Computed values

MgLu2B6 (space group P6/mmm) (P6/mmm order with 67% unlike pairs) was studied in HSE06, where its density of states within about 0.4 eV of the Fermi energy equals 0.172 states/eV per atom.
Within PBEsol, Zr2MnRh (space group P4/mmm) (P4/mmm order with 33% unlike pairs) is found to have a density of states within about 0.4 eV of the Fermi energy of 0.509 states/eV per atom.
Ag2Ga2STe3 (space group Pm) (P1 order with 50% unlike pairs) was studied in HSE06, where its density of states within about 0.4 eV of the Fermi energy equals 0.120 states/eV per atom.
orthorhombic B2 Fe5 Pd1 (space group Immm, no. 71) (no spin) was studied in PBEsol, where its density of states within about 0.4 eV of the Fermi energy equals 1.471 states/eV per atom and its energy relative to the ferromagnetically initialized state equals 150.8 meV per Fe atom.
tetragonal Au1 Cu1 Li8 (space group I41/a, no. 88) (-1% biaxial strain in the (001) plane) was studied in HSE06, where its density of states within about 0.4 eV of the Fermi energy equals 0.319 states/eV per atom.
Within LAK, Ru2NiCuAl2 (space group P4mm) (at 10 GPa) is found to have a density of states within about 0.4 eV of the Fermi energy of 0.770 states/eV per atom.
monoclinic S8 Ta5 (space group C2/m, no. 12) was studied in v2-sregTM, where its density of states within about 0.4 eV of the Fermi energy equals 0.342 states/eV per atom.
Within r2SCAN, orthorhombic La2CuO4 (lanthanum cuprate) (space group Cmce, no. 64) is found to have a density of states within about 0.4 eV of the Fermi energy of 0.141 states/eV per atom.
orthorhombic Al5 Ga1 Ir6 (space group Cmmm, no. 65) was studied in r2SCAN+rVV10, where its density of states within about 0.4 eV of the Fermi energy equals 0.330 states/eV per atom.
Within vdW-DF-C09, monoclinic Al2 Ge1 Sn5 Ti4 (space group Cm, no. 8) is found to have a density of states within about 0.4 eV of the Fermi energy of 0.456 states/eV per atom.
tetragonal Al3 Mn1 (space group P42/mnm, no. 136) was studied in PBEsol+SOC, where its density of states within about 0.4 eV of the Fermi energy equals 0.394 states/eV per atom, its maximum local spin moment equals 0.958 μ_B and its maximum absolute local orbital moment equals 0.013 μ_B.
cubic PtSe2 (platinum diselenide) (space group Pa-3, no. 205) was studied in GFN1-xTB (tight binding), where its density of states within about 0.4 eV of the Fermi energy equals 0.513 states/eV per atom.
Within WC, orthorhombic Ir2 Sn1 (space group Pnma, no. 62) is found to have a density of states within about 0.4 eV of the Fermi energy of 0.563 states/eV per atom.
monoclinic Ba1 In8 Ir2 Rh4 Sr1 (space group P2/m, no. 10) was studied in vdW-DF, where its density of states within about 0.4 eV of the Fermi energy equals 0.536 states/eV per atom.
trigonal C4 Nb2 Si1 Ta1 (space group P3m1, no. 156) (P3m1 order with 10% unlike pairs) was studied in PBEsol, where its density of states within about 0.4 eV of the Fermi energy equals 0.419 states/eV per atom and its total energy minus that of the P3m1 configuration in which 40% of pairs are unlike equals 0.251 meV atom⁻¹.
tetragonal PuB6 (plutonium hexaboride) (space group P4/mmm, no. 123) was studied in rVV10, where its density of states within about 0.4 eV of the Fermi energy equals 0.530 states/eV per atom and its maximum local spin moment equals 5.210 μ_B.
PtSbSe (space group P213) was studied in LDA, where its density of states within about 0.4 eV of the Fermi energy equals 0.425 states/eV per atom.
Within HSE06, triclinic C4 Hf1 Nb1 Ta1 Ti1 (space group P-1, no. 2) (-2.4% biaxial strain in the (100) plane) is found to have a density of states within about 0.4 eV of the Fermi energy of 0.223 states/eV per atom, an E(ε) − E(0) of 27.37 meV atom⁻¹ and a direction-averaged in-plane stress σip (positive for tension) of -17.02 GPa.
monoclinic Ag1 Ni4 Pd1 Sn8 (space group C2/m, no. 12) (-3% biaxial strain in the (001) plane, other dimensions held) was studied in LDA, where its density of states within about 0.4 eV of the Fermi energy equals 0.338 states/eV per atom.
Mn4Pd8MgZnBi2 (space group C2/m) was studied in HISS, where its density of states within about 0.4 eV of the Fermi energy equals 0.245 states/eV per atom, its spin polarization ratio near the Fermi energy equals -4.76 % and its maximum local spin moment equals 4.584 μ_B.
tetragonal Ac1 Fe1 O4 Sr1 (space group I4mm, no. 107) (spins up-up-down) was studied in N12, where its density of states within about 0.4 eV of the Fermi energy equals 0.531 states/eV per atom, its spin polarization ratio near the Fermi energy equals -11.22 % and its maximum local spin moment equals 2.706 μ_B.
monoclinic Au8 Pt3 (space group C2/m, no. 12) was studied in PBEsol, where its density of states within about 0.4 eV of the Fermi energy equals 0.377 states/eV per atom.
InBAs2 (space group Cm) was studied in PBEsol+D3, where its density of states within about 0.4 eV of the Fermi energy equals 0.112 states/eV per atom.
orthorhombic MnB4 (manganese tetraboride) (space group Immm, no. 71) (spins up-up-down) was studied in HSE12s, where its density of states within about 0.4 eV of the Fermi energy equals 0.052 states/eV per atom, its spin polarization ratio near the Fermi energy equals 9.72 % and its maximum local spin moment equals 1.460 μ_B.
tetragonal Au5 Co4 (space group I4/mmm, no. 139) (spins ferromagnetic) was studied in PBEsol+SOC, where its density of states within about 0.4 eV of the Fermi energy equals 1.116 states/eV per atom, its maximum local spin moment equals 1.806 μ_B and its maximum absolute local orbital moment equals 0.069 μ_B.
Within r2SCAN+rVV10, ZrCoSi (space group Pnma) is found to have a density of states within about 0.4 eV of the Fermi energy of 0.651 states/eV per atom.
Within LDA, Mn2CAs2O2 (space group C2/m) is found to have a density of states within about 0.4 eV of the Fermi energy of 0.285 states/eV per atom and a maximum local spin moment of 4.077 μ_B.
Within r2SCAN+D4, triclinic C24H12Cl4N4O2S8 (space group P-1, no. 2) (at 1 GPa) is found to have a density of states within about 0.4 eV of the Fermi energy of 0.074 states/eV per atom.
monoclinic ordered Ba0.5Sr0.5Ga (space group P21/m, no. 11) was studied in r2SCAN, where its density of states within about 0.4 eV of the Fermi energy equals 0.630 states/eV per atom.
Within PBEsol, orthorhombic Al1 Cd2 Ga1 Hf2 Ti2 (space group Pmm2, no. 25) (on the lattice of Hf2Ti2In2AlGa) is found to have a density of states within about 0.4 eV of the Fermi energy of 0.870 states/eV per atom.
Within rev-vdW-DF2, Sn5Se7 (space group P-3m1) is found to have a density of states within about 0.4 eV of the Fermi energy of 0.466 states/eV per atom.
Within PBEsol, monoclinic Ba2 Mo3 O8 (space group C2/m, no. 12) is found to have a density of states within about 0.4 eV of the Fermi energy of 0.450 states/eV per atom, a spin polarization ratio near the Fermi energy of 48.27 % and a maximum local spin moment of 1.901 μ_B.